Calculated properties

Formula & Space group & lab value & Theory & Remark & Formation energy per atom [eV per atom] \\
\hline
Cr2Rh3 & I4/mmm & - & SevenNet-l3i5 (machine-learned potential) & - & -0.2 \\
In2Au5Pd & Pmm2, no. 25 & - & PBEsol & - & -0.2 \\
AlAgOSe & P4/nmm, no. 129 & - & MACE-MPA-0 (machine-learned potential) & doubtful: it includes the strain energy of another functional's geometry & -1.0 \\
Nb2CoAl3 & R-3m & - & N12 & - & -0.5 \\
low quartz (SiO2) & - & formation enthalpy -910.94 kJ/mol (alpha, 298 K) & r2SCAN & - & -3.1 \\
Pt5Mg2P2 & P4/mmm, no. 123 & - & MS-B86bl & - & -0.7 \\
Ag3Hf & P4/nmm, no. 129 & - & r2SCAN & - & 0.0 \\
Mn5VTa4 & P4/mmm, no. 123 & - & MACE-MPA-0 (machine-learned potential) & - & -0.3 \\
ReV & P2_1/m, no. 11 & - & r2SCAN & - & -0.3 \\
In2MoTi3 & Cmmm, no. 65 & - & r2SCAN & - & -0.3 \\
Cd4HgS2Te3 & Cm & - & PBEsol+D3 & doubtful: it includes the strain energy of another functional's geometry & -0.4 \\
Au4CoSn2S7 & C2 & - & HSE06 & not the ground state & -0.3 \\